Calculated properties

thermal ALD of NbSi2 on Si-terminated NbSi2(10-12) from NbBr5, then Si2Cl6, then H2 (doses: 10 Pa for 2 s then 100 Pa for 10 s then 100 Pa for 10 s, with 5 s purges) was studied in a mean-field microkinetic model on rev-vdW-DF2 (worse than guessing on published processes) (remark: this model missed its lab check; some by-products' volatility is assumed; saturation is unsure, as dense layers rebuild the surface; no growth of NbSi2, with solid Nb3Br8 favoured; that may be false, as this functional puts deposition too far uphill; not yet steady), where its net Nb atom uptake per ALD cycle at 100 °C equals -0.053 atoms/nm² and its net Si atom uptake per ALD cycle at 100 °C equals -0.10 atoms/nm².